Computed values

HSE06-D3//r2SCAN+rVV10 predicts that ClF3 on fluorinated monoclinic HfO2(-111) with 18.3 F/nm² (not dissociated, surface concentration 0.76E14 cm-2) (remark: not checked against measurements; partly dissociated, with a bond stretched by over 18%; the surface is metastable, as it has a lower form; a bond of the surface opens) has an adsorption energy (negative if bound) of -0.86 eV.
r2SCAN+rVV10 gives the reaction PH3(g) → PH2* + H* (dissociative adsorption; PH2 goes to the Si atom and H to the C atom) at an atom of a step's edge and a top atom bonded to it (bare C and bare Si) on otherwise H-passivated 4H-SiC(0001) surface with bilayer-high steps (surface supercell of 2.62 nm²) a P-Si distance at the transition state (a bond that the reaction forms) of 2.31 Å, a H-C distance at the transition state (a bond that the reaction forms) of 1.81 Å, a P-H distance at the transition state (a bond that the reaction breaks) of 1.57 Å and a lower bound on the transition state's imaginary frequency of 1050 cm-1.
HSE06 on r2SCAN geometries predicts that a Ga atom (bonded to 4 O; 3.12 Å from the defect) at interstitial H (charge -1; as a hydroxyl; nearest metals In at 2.6 Å, Zn at 2.6 Å, Ga at 3.0 Å, Ga at 3.0 Å and Ga at 3.1 Å) in amorphous InGaZnO4 of low density (5.24 g/cm³) (remark: such values missed their lab check; a learned potential made the glass; metals trap two of the electrons, and in HSE06 such forms are almost never as stable as charge +1) has a quadrupole coupling C_Q of ⁷¹Ga of 25.6 MHz.
r²SCAN predicts that the O atom (of those within 4 Å) whose 1s level changes most at an O vacancy (charge +2) in amorphous In-Ga-Zn-O (In:Ga:Zn = 2:1:1) (remark: such values missed their lab check; a learned potential made the glass; some sites aren't minima in HSE06; some sites include a lasting rearrangement of the glass) has a size of the quadrupole coupling C_Q of ¹⁷O (mean over the 3 sites where it's bonded to 2 In and 2 Zn) of 2.89 MHz and a size of the quadrupole coupling C_Q of ¹⁷O (mean over the 5 sites where it's bonded to 1 In, 1 Ga and 1 Zn) of 4.45 MHz.
r²SCAN gives hydrogen interstitial (H_i) in amorphous Ga-Zn oxide with Ga:Zn = 1:5 (+1 charge state, OH with O bonded to Zn×3 (1.94/2.08/2.12 Å), d(H···O) = 2.48 Å to the next O) (remark: a learned potential made the glass; this method's wavenumbers just missed their lab check) a harmonic O-H stretch wavenumber of 3706 cm-1, a O-H bond length of 0.967 Å and a Bader charge of H of 0.57 e.
PBEsol on rescaled r2SCAN geometries (VASP) gives Na interstitial at the (111) intrinsic stacking fault in InSb (F-43m) (defect charge of +1) (remark: not checked against measurements; uncertain by about 0.005 eV from the potential step across the fault) a segregation energy (on the lowest site in the fault, negative if bound, from the side of the polar fault on which the guest's energy is lower) of -0.216 eV.
harmonic transition-state theory on optB88-vdW//rev-vdW-DF2 predicts that the ligand dissociation step Al(N(CH3)2)(C2H5)_ads → Al(N(CH3)2)_ads + C2H5_ads on the Al-terminated Al3Ti(110) slab (remark: the same calculation in rev-vdW-DF2 missed its lab check on barriers) has a log10 of the forward rate constant in s⁻¹ (200 °C) of 3.7, a log10 of the forward rate constant in s⁻¹ (300 °C) of 5.5 and a log10 of the forward rate constant in s⁻¹ (400 °C) of 6.8.
r2SCAN+rVV10 predicts that H2O on β-Ga2O3(010) with a fluorinated surface of 2.9 terminal and 8.7 bridging F per nm² (not dissociated, surface concentration 0.73E14 cm-2) (remark: the surface is metastable, as it has a lower form) has a deformation energy of the surface of 0.41 eV, a deformation energy of the adsorbate of 0.06 eV, an interaction energy of the deformed adsorbate and surface of -2.19 eV, a nonlocal dispersion term of the adsorption energy of -0.12 eV, a zero-point energy change on adsorption of 0.13 eV and a highest harmonic wavenumber of the adsorbate of 3787 cm-1.